Computed values

Ni2B in Pnma, (001) surface, 6.2 Å film by DFT (LDA) -> density of states within about 0.2 eV of the Fermi level 0.551 states/eV per atom
cubic Sc2ZnGa in Fm-3m, No. 225, (110)-oriented surface, film 9.3 angstroms in thickness by hybrid DFT (HSE06) -> theoretical band gap 0.00 eV
Cu2ZrSSeTe in C2/m, (001) surface, 7.0 Å film by HSEsol -> electron affinity 3.66 eV
orthorhombic TlCdSb in Pnma, No. 62, (010)-oriented surface, film 4.9 angstroms in thickness by vdW-DF-C09 (remark: doubtful: it includes the strain energy of another functional's geometry) -> surface energy 0.58 J/m2
Sc6Ga2O in Fm-3m, neutral Ga-on-Sc antisite, 36-atom cell by optB86b-vdW -> density of states within about 0.4 eV of the Fermi level 0.958 states/eV per atom
tetragonal MnIr2Co in P4/mmm, No. 123, Cr_Mn center, 1 out of 8 by DFT (r2SCAN) (remark: doubtful: the cells may be in different spin or electronic states, so their differences needn't come from the stated change) -> substitution energy 0.69 eV
monoclinic Li2SnS3 in C2/c, No. 15, neutral V_Sn center (site 2 of 2), 24-site supercell, all Δμ = 0 relative to the elemental phases by BEEF-vdW (remark: doubtful: it includes the strain energy of another functional's geometry) -> defect formation energy 5.80 eV
trigonal MgCu8In3 in P3m1, No. 156 by DFT-PBEsol -> density of states within about 0.4 eV of the Fermi level 0.265 states/eV per atom
trigonal TaWN2 in P3m1, No. 156, (11-20)-oriented surface, film 7.5 angstroms in thickness by hybrid DFT (HSE06) (remark: doubtful: it includes the strain energy of another functional's geometry) -> surface energy 1.17 J/m2
orthorhombic LaPd2Au in Pmma, No. 51 by MACE-MPA-0 (machine-learned potential) -> volume 21.1 Å³/atom
monoclinic Mo5Ag in C2/m, No. 12, (100)-oriented surface, film 7.7 angstroms in thickness by hybrid DFT (HSE06) -> work function 3.86 eV
CaPtZn3, (110) film, about 10 Å thick ({112} on the underlying tetragonal axes), with Li for the outermost Ca by DFT (r2SCAN) -> work function 4.29 eV